crystal & symmetry & case & functional & remark & result \\
\hline
triclinic VAg$_{2}$AsO$_{6}$ & P-1, triclinic & - & PBE+U & - & largest atomic spin magnetic moment 0.000 μ_B \\
hexagonal FeVB & P-62m, hexagonal & - & revPBE & doubtful & largest atomic spin magnetic moment 0.478 μ_B \\
RbKFe2F8 & Pmmn & - & PBE+U & - & largest atomic spin magnetic moment 4.400 μ_B \\
orthorhombic ZnMnCdSe$_{3}$ & Imm2, orthorhombic & - & DFT (LDA) & not the ground state & largest atomic spin magnetic moment 4.535 μ_B \\
Ir2CoAl3 & C2/m & +2.4% uniaxial strain along [010] & DFT (PBEsol) & - & largest atomic spin magnetic moment 0.181 μ_B; E$_{strain}$ 6.461 meV per atom; σ$_{uniaxial}$ (tensile > 0) 6.799 GPa \\
cubic CrTl$_{2}$KF$_{6}$ & Fm-3m, cubic & - & DFT (r2SCAN) & - & largest atomic spin magnetic moment 2.870 μ_B \\
monoclinic NiCoO$_{2}$ & P2/m, monoclinic & (100) biaxial strain, ε = +2.4% & DFT (PBE) & - & largest atomic spin magnetic moment 2.419 μ_B; E$_{strain}$ 7.473 meV per atom; average in-plane normal stress (+ tensile, − compressive) 5.459 GPa \\
monoclinic V$_{2}$Ag$_{2}$MgF$_{14}$ & C2/m, monoclinic & - & DFT (r2SCAN) & - & largest atomic spin magnetic moment 0.940 μ_B \\
V2SSe3 & P3m1 & - & hybrid DFT (HSE06) & - & largest atomic spin magnetic moment 1.131 μ_B \\
IrVO3 & R3c & - & PBE+rVV10L & not the ground state & largest atomic spin magnetic moment 1.720 μ_B \\
monoclinic MnLi$_{2}$OF$_{3}$ & C2/m, monoclinic & - & DFT (r2SCAN) & - & largest atomic spin magnetic moment 3.790 μ_B \\
tetragonal MnNa$_{2}$P$_{2}$O$_{8}$ & P4bm, tetragonal & - & PBE+U & - & largest atomic spin magnetic moment 2.750 μ_B \\